formula & space group & system & method & remark & result \\
\hline
amorphous ternary oxide containing indium and zinc in a mole ratio of 1 to 5 & - & O atom (bonded to 1 In and 3 Zn; 3.17 Å from the defect) at an O vacancy holding one H (charge -1; as H on metal; the missing O was bonded to 4 Zn; nearest metals Zn at 1.9 Å, Zn at 1.9 Å, Zn at 2.0 Å, Zn at 2.5 Å and In at 3.0 Å) & HSE06 on r²SCAN geometries & such values missed their lab check; a learned potential made the glass; it may ionize in a larger cell; metals trap two of the electrons, and in HSE06 such forms are almost never as stable as charge +1 & ¹⁷O quadrupole coupling constant (C_Q) 2.62 MHz \\
AlN(10$\bar{1}$0) with one OH on each surface Al atom and one H on each surface N atom & - & O atom (bonded to Mo; one of 2 alike) of intact adsorbed MoO2Cl2, adsorbate coverage of 1.08 per nm² & HSE06 ΔSCF on r²SCAN+rVV10 geometries & not checked against measurements; the surface is metastable, as it has a lower form & O 1s binding energy shift relative to O bonded to Mo in gas-phase MoO$_2$Cl$_2$ -2.61 eV \\
α-AlF3(01-12) at its fivefold site & - & ligand transfer F* + GaCl3 → Cl* + GaFCl2, which hands Cl to a top Al atom (originally bonded to 5 F), 1.92 nm² cell & RPBE//r²SCAN+rVV10 & not checked against measurements; the ligand ends on another atom & reaction energy from the most stable bound state found to the separated products 1.03 eV \\
monoclinic ZrO$_2$ & #14 & germanium-on-zirconium substitution adjacent to a gallium-on-zirconium substitution, charge 0, spin 1/2, about C1 symmetry, nucleus: Zr with 7 O at 2.02 to 2.37 Å, 2.37 Å from the atom with the most spin & PBEsol on HSE06 geometries & a lower, rearranged state exists; the isotropic part lacks core polarization & ⁹¹Zr anisotropic hyperfine coupling constant b (A∥ = a + 2b) -2.27 MHz \\
HfSiO4 & I41/amd & N on O's site next to Y on Hf's site, charge 0, spin 1, about Cs symmetry, nucleus: Si with 3 O at 1.58 to 1.60 Å and 1 N at 1.77 Å, 1.77 Å from the atom with the most spin & HSE06 & - & net spin within the atom's Voronoi cell 0.001 electrons; N$_s$↑ − N$_s$↓ in the atom's PAW sphere -0.006 electrons; net p-electron spin within the atom's projector augmented-wave sphere -0.015 electrons; N$_d$↑ − N$_d$↓ in the atom's PAW sphere 0.004 electrons \\
Mo(PF$_3$)$_4$ bound to the (001) face of β-Mo$_2$N terminated by both molybdenum and nitrogen & - & - & RPBE//rev-vdW-DF2 & the same calculation in rev-vdW-DF2 missed its lab check; some starts fell apart, so it may be short-lived & ΔE$_f$ [Mo(s), HF(g), PH$_3$(g), H$_2$(g) reference] -5.88 eV \\
amorphous oxide with a metal composition of In:Ga:Zn = 2:3:1 & - & O atom (bonded to 1 In, 1 Ga and 2 Zn; 3.37 Å from the defect) at an O vacancy holding two H (charge +2; as one H on metal and a hydroxyl; the missing O was bonded to 1 In, 2 Ga and 1 Zn; nearest metals Ga at 1.8 Å, Ga at 2.3 Å, In at 2.4 Å, Zn at 2.8 Å and Ga at 3.4 Å) & HSE06 on r²SCAN geometries & such values missed their lab check; a learned potential made the glass & ¹⁷O quadrupole coupling constant (C_Q) 1.10 MHz \\
α-quartz GeO$_2$ & - & yttrium-on-germanium substitution, charge 0, spin 1/2, about C1 symmetry, nucleus: O with 1 Ge at 1.81 Å and 1 Y at 2.48 Å, with the most spin & PBEsol on HSE06 geometries & a lower, rearranged state exists & isotropic ¹⁷O HFCC -21.6 MHz; axial component of the ¹⁷O hyperfine tensor, (A∥ − A$_{iso}$)/2 -103 MHz; ¹⁷O NQCC -9.66 MHz; net spin within the atom's Voronoi cell 0.715 electrons \\